DFT results

Task: estimate the RPBE//r²SCAN+rVV10 result for an inhibitor layer of acetylacetone (enol) (bound by Hacac + OH* → C5H7O2* + H2O) on disordered RuO2 on Ru(0001) with an OH density of 3.8 nm⁻² (ruthenium native-oxide model) (1.57 nm² supercell) (remark: r2SCAN+rVV10 missed its lab check on layers' densities and losses; its electronic state is in doubt; one patch of a glass that a learned potential made; sensitive to the site).
Answer: number of molecules per unit area at saturation (until sites run out or further molecules gain over 1.2 eV less than the first) 2.5 molecules per nm²

Task: estimate the r²SCAN+rVV10 result for CH4 adsorbed on Ru(0001)-(2×2)-O with 0.25 ML O in hcp hollows (molecular adsorbate, areal density 0.99 nm⁻²).
Answer: shortest H(adsorbate)-Ru(surface) bond length 2.08 angstrom and maximum adsorption-induced C–H bond length change 0.029 angstrom

Task: estimate the transition-state theory on rev-vdW-DF2//r²SCAN+rVV10 result for pyridine adsorbed on bare TiSi2(001) in the C54 phase (1.57 nm² supercell) (remark: not checked against measurements; the slab has a lower form).
Answer: activation energy for molecular desorption from the Arrhenius equation at 250 °C 1.42 eV, common logarithm of k_des in s⁻¹ for the molecularly adsorbed species leaving intact at 150 °C 1.0, common logarithm of k_des in s⁻¹ for the molecularly adsorbed species leaving intact at 250 °C 4.3, common logarithm of k_des in s⁻¹ for the molecularly adsorbed species leaving intact at 350 °C 6.4 and common logarithm of k_des in s⁻¹ for the molecularly adsorbed species leaving intact at 450 °C 8.0

Task: estimate the ωB97M-V/SMD//B3LYP-D4 result for NH2OH(aq) + Zn(OH)(OZn(OH)(H2O)2)(H2O)2(aq) → Zn(OH)(ONH2)(H2O)2(aq) + Zn(OH)2(H2O)2(aq) (solutes in molecular (undissociated) form, 1 M in pure water, implicit solvation only) (remark: checked against only a few measurements).
Answer: free-energy change ΔG from reactants to products at 25 °C 48.2 kJ mol⁻¹ and electronic energy difference ΔEel (products minus reactants) 67.5 kJ mol⁻¹

Q: What does HSE06 (partly with r²SCAN force constants) + T-matrix and Boltzmann transport give for Sn_C in 3C-silicon carbide (#216) (defect conc. 1E20/cm³, charge 0) (remark: the same calculation in r2SCAN missed its lab check; may not be converged in the phonon mesh)?
A: The κ_lat at 300 K with the defects modeled as pure mass disorder is 199 W m-1 K-1 and the κL (300 K, defect IFC perturbation only) is 307 W m-1 K-1.

Task: estimate the RPBE result for Fe on Au(110) in pseudomorphic registry (remark: the same calculation in r2SCAN+rVV10 missed its lab check on wetting; two layers have merged into one denser, buckled layer).
Answer: layer-resolved formation energy per atom, ML 3, relative to unstrained bulk metal -0.23 eV

Task: estimate the rev-vdW-DF2 result for W in place of one Ir atom 2.2 Å below the Ir(111) surface (remark: this method missed its lab check on pure metals).
Answer: formation energy of substitutional W on the Ir site (referenced to the elemental solids) -1.76 eV and segregation energy E_seg with respect to the same type of site at a depth of 4.4 Å (negative if this site is favoured) -0.48 eV

Q: What does r²SCAN ΔSCF give for an In atom (with a share of the trapped electrons; neighbours O at 2.24, 2.32, 2.33 and 2.45 Å; nearest metal Ga at 3.06 Å; 3.96 Å from the defect) at an O vacancy holding one H (charge -1; as H on metal; the missing O was bonded to 2 In and 1 Ga; nearest metals Ga at 2.1 Å, Ga at 2.3 Å, In at 2.6 Å, In at 2.8 Å and In at 3.5 Å) in am-InGaZnO4 (remark: not checked against measurements; a learned potential made the glass; it may ionize in a larger cell; metals trap two of the electrons, and in HSE06 such forms are almost never as stable as charge +1; without the cell's charged background, about 0.2 eV higher per unit of positive charge)?
A: The In 3d core-level binding energy shift relative to the In average in the defect-free film is -1.02 eV.

Q: What does HSE06 ΔSCF on r²SCAN+rVV10 geometries give for a surface Si atom (bonded to Si and 2 Ge, and to O of the adsorbate; 0.1 Å below the adsorbate-free surface's top heavy atom) beside reacted acetic acid (turned into C2H5O2 (with H from the slab, on Si)) on Si0.5Ge0.5(100)-(2×1) with the dangling bond of every dimer atom saturated by one H (surface coverage 0.82 nm⁻²) (remark: one random arrangement of the alloy; other products may be lower)?
A: The silicon 2p3/2 ionisation energy referred to the adsorbate-free surface's vacuum level after calibration against a single measured line is 104.83 eV and the binding energy offset of the silicon 2p3/2 photoemission peak from the substrate's own peak is 0.83 eV.

Task: estimate the r²SCAN+rVV10 result for a Ge atom (bonded to 4 F) of gaseous germanium tetrafluoride (GeF4) (single molecule in vacuum).
Answer: germanium–fluorine bond length 1.69 angstrom

Task: estimate the HSE06 hybrid DFT result for Fe_Hf in m-hafnium dioxide (charge -2, spin 2, about C1 symmetry, nucleus: Fe with 6 O at 2.09 to 2.32 Å, part of the defect and with the most spin) (remark: transition-metal guests' couplings missed their lab check; the orbital term is left out, and may be large).
Answer: isotropic hyperfine constant a of iron-57 -22.3 MHz and b(⁵⁷Fe) in A∥ = a + 2b 5.76 MHz

Task: estimate the PBE0-D3(BJ) result for the gas-phase reaction Si(OiPr)4 + H2S → Si(OiPr)3(SH) + iPrOH (remark: not checked against measurements; the barrier from the reactants' complex may be much higher).
Answer: ΔH^‡ at 298 K for one step, referenced to isolated reactants 109.0 kJ mol⁻¹ and S(TS) − ΣS(separated reactants) at 298 K and 1 bar, one step -171 J/(mol K)

Q: What does r²SCAN+rVV10 give for a Ge dangling bond (backed by three Ge) near the interface of SiO2 on Ge(001) (1.1 Å into the Ge from interface 2, total charge 0, reaction: Ge• + H2 → Ge-H + H) (remark: one path at one site in one model; a doubtful saddle; no saddle lies above both ends; not checked against measurements)?
A: The transition-state energy relative to the isolated neutral dangling bond and gas-phase H2 is 1.39 eV.

Task: estimate the r2SCAN meta-GGA result for an O atom (bonded to 1 In and 3 Zn; 3.73 Å from the defect) at an O vacancy (charge +2; the missing O was bonded to 3 Ga; nearest metals Ga at 1.9 Å, Ga at 1.9 Å, Ga at 2.4 Å, Zn at 2.7 Å and Zn at 3.1 Å) in amorphous In-Ga-Zn oxide (In:Ga:Zn = 1:3:2) (remark: not checked against measurements; a learned potential made the glass; without the cell's charged background, about 0.2 eV higher per unit of positive charge; with the core hole its sign may differ).
Answer: ΔEB(O 1s, initial state) with respect to the pristine-film O average 0.12 eV and initial-state O 1s core-level binding energy shift relative to the same atom in the defect-free structure 0.09 eV

Q: What does r²SCAN on r²SCAN+rVV10 geometries give for a surface Mo atom (bonded to O and 10 Mo, and to 2 C of the adsorbate; 1.0 Å below the adsorbate-free surface's top heavy atom) beside intact adsorbed (benzene)(1,3-cyclohexadiene)ruthenium on (110) surface of molybdenum with a 2×1 superstructure of oxygen in threefold hollows at half-monolayer coverage (surface coverage 0.89 nm⁻²) (remark: partly dissociated, with a bond stretched by over 18%; at best metastable, as a reacted form is lower)?
A: The ground-state QTAIM charge of Mo is 0.57 e and the Mo Bader charge (core-hole state, incl. hole charge) is 0.11 e.

Task: estimate the HISS result for fluorine substituting for oxygen in amorphous Ga2O3 (O site with O–Ga bonds of 1.85, 1.85 and 1.96 Å before defect formation, εF at the CBM, μ = ½E(F2) and ½E(O2)) (remark: a learned potential made the glass; not checked against measurements; one site in one model).
Answer: defect formation energy, q = +1 0.10 eV

Task: estimate the transition-state theory on HSE06-D3(BJ)//r²SCAN+rVV10 result for the reaction [C4H12NSi]* + Mo(cht)(CO)3 → [C4H12NSi]Mo(cht)(CO)2* + CO (Mo(cht)(CO)3 = tricarbonyl(cycloheptatriene)molybdenum) at a full inhibitor layer of bis(dimethylamino)dimethylsilane (bound by SiMe2(NMe2)2 + H* → SiC4H12N* + C2H7N; 2.1 per nm²) on a-SiO2 slab with 4.1 surface OH per nm² (lateral cell area 1.45 nm², under 10 Pa of gas) (remark: not checked against measurements; from a constrained structure, not a true saddle; one patch of a glass that a learned potential made; the reference layer relaxed to a lower form; the slab has a lower form; with estimated vibrations).
Answer: Arrhenius activation energy of the reaction from the adsorbed state at 250 °C 1.56 eV, decadic logarithm of the rate coefficient in s⁻¹ for reaction out of the adsorbed state at 250 °C -2.4, log10 of the reverse rate constant in s⁻¹ at 250 °C 9.8 and log10 of the fraction of impinging molecules that react at 250 °C -12.9

Q: What does scalar-relativistic Hartree-Fock give for a two-atom system of uncharged N and Se in free space (lowest potential curve found, separated-atom asymptote set to zero) (remark: not checked against measurements)?
A: The V(r = 0.125 Å) is 11208.5 eV, the V(r = 0.15 Å) is 8065.4 eV, the V(r = 0.2 Å) is 4614.0 eV, the V(r = 0.25 Å) is 2941.2 eV, the V(r = 0.3 Å) is 2008.1 eV and the V(r = 0.35 Å) is 1373.7 eV.

Task: estimate the ωB97M(2)//PBE0-D3(BJ) result for the gas-phase reaction [ZnMe(OMe)]2 → 2 ZnMe(OMe) (remark: not checked against measurements).
Answer: dissociation enthalpy (T = 298 K) 156.8 kJ mol⁻¹

Task: estimate the r²SCAN+rVV10 result for Zn/Zr co-substituted wurtzite AlN with cation-site fractions of 8.33% Zn and 8.33% Zr ((0001)-oriented film at +3% biaxial strain, single Al40Zn4Zr4N48 special quasirandom structure, monodomain) (remark: this method missed its lab check).
Answer: effective piezoelectric coefficient d33,f of a clamped film along the film normal 10.55 pm/V

Task: estimate the PW6B95-D3(BJ)//ωB97X-D3(BJ) result for the product complex (PC) for the ligand exchange MoF6(g) + Al(CH3)3(g) → Mo(CH3)F5(g) + Al(CH3)2F(g) (spin singlet) (remark: not checked against measurements).
Answer: enthalpy change from the free reactants at 298 K -198.9 kJ mol⁻¹

Task: estimate the DFT (PBEsol) result for Ti/C co-substituted wurtzite AlN (4.17% of cation sites Ti, 4.17% of anion sites C) (zero external stress, random alloy modelled by one Al46Ti2C2N46 SQS).
Answer: c-axis longitudinal acoustic velocity with piezoelectric stiffening 10.49 km/s

Task: estimate the r²SCAN+rVV10 result for one Xe atom in amorphous silicon oxycarbide with 9% C and no H (modelled as Si42C10O64) (at one cell's bottleneck, in a ring of 7 Si and 7 O atoms, centred 2.31 Å from the nearest atom of the undisturbed glass, closest contact Xe to O 2.70 Å, at the transition state) (remark: the glass is a bond-switching model).
Answer: Bader charge on Xe 0.07 e, maximum atomic displacement of the glass 0.50 angstrom and strain energy stored in the glass 1.03 eV

Task: estimate the RPBE//rev-vdW-DF2 result for Al(C2H5)Cl2_ads → Al(C2H5)Cl_ads + Cl_ads on aluminum-terminated Al3Ti(110).
Answer: energy barrier for the surface reaction from the adsorbed initial state 0.18 eV and transition-state energy referenced to the vapour-phase reactant -0.69 eV